Calculated properties

* B2CaPdPt6Sr2 (space group R-3m): DFT (r2SCAN) calculated Eg 0.00 eV
* Ba2Cu2Se5Zr (space group C2/m): r2SCAN+rVV10 shifted to the HSE06 gap refractive index for 589 nm light polarised at an angle of 14° to the a-axis 2.97, n (E ∥ b, λ = 589 nm) 3.47, refractive index at 12° from [001] at a wavelength of 589 nm 4.32
* AsPtS4 (space group C2/m): r2SCAN+rVV10 Bader partial charge averaged over Pt sites 0.55 e, Bader partial charge averaged over As sites 0.99 e, Bader partial charge averaged over S sites -0.39 e
* As4Ca3Cr3O16 (space group P21/c): r2SCAN+U mean Bader atomic volume of calcium 12.4 Å3, mean Bader atomic volume of chromium 11.6 Å3, mean Bader atomic volume of arsenic 7.8 Å3, mean Bader atomic volume of oxygen 15.8 Å3